Computed values

[DFT (r2SCAN)] RhSi [Pnma], Cu migration by the interstitial mechanism, axes b < a < c: net atomic charge of Cu from Bader analysis, lowest-energy state = -0.51 e, magnetic moment of the copper atom in the minimum-energy configuration = 0 μB, defect-induced volume change upon relaxation, lowest-energy state = 13.0 Å^3, nearest copper-silicon separation in the lowest-energy state = 2.14 angstrom, nearest copper-rhodium separation in the lowest-energy state = 2.47 angstrom
[DFT (r2SCAN)] IrSi [Pnma], vacancy-mediated copper diffusion, on Si's site, paired with a vacancy of Si, axes b < a < c: q_Bader(Cu) at the transition state = 0.13 e, local magnetic moment on Cu in the transition state = 0 μB, relaxation volume ΔV_rel at the transition state = -1.2 Å^3, minimum Cu-Si distance at the transition state = 2.26 angstrom, minimum Cu-Ir distance at the transition state = 2.48 angstrom
[DFT (r2SCAN)] RuSi [Pm3̄m], migration of the copper interstitial: net atomic charge of Cu from Bader analysis, lowest-energy state = -0.85 e, magnetic moment of the copper atom in the minimum-energy configuration = 0 μB, defect-induced volume change upon relaxation, lowest-energy state = 22.3 Å^3, nearest copper-silicon separation in the lowest-energy state = 2.06 angstrom, nearest copper-ruthenium separation in the lowest-energy state = 2.29 angstrom
[r2SCAN on r2SCAN+rVV10 geometries] pristine copper (100) substrate, surface Cu atom (bonded to H and 8 Cu; level with the adsorbate-free surface's top heavy atom; one of 6 alike) beside the adsorbed product of the step H2 → H* + H* (H2 dissociates at a bond to H), coverage 0.99 per nm² (remark: the product may have lower forms): net Bader charge of the copper atom in the ground state = 0.05 e, QTAIM charge of Cu in the presence of the core hole, including the hole's charge = 0.52 e, range of initial-state Cu 2p3/2 core-level shifts among like atoms (max − min) = 0.06 eV
[r2SCAN on r2SCAN+rVV10 geometries] clean Cu₂O(111) slab, surface Cu atom (bonded to O; 3.2 Å below the adsorbate-free surface's top heavy atom; one of 6 alike) beside reacted AlMe3 (split into CH3Al (on O), CH3 (on O) and CH3CuO (with CuO from the slab, with no bond to the surface)), coverage 0.81 per nm² (remark: another termination may be more stable; the surface is metastable, as it has a lower form; includes a rearrangement of the slab; other products may be lower): net Bader charge of the copper atom in the ground state = 0.28 e, QTAIM charge of Cu in the presence of the core hole, including the hole's charge = 0.79 e, range of initial-state Cu 2p3/2 core-level shifts among like atoms (max − min) = 0.30 eV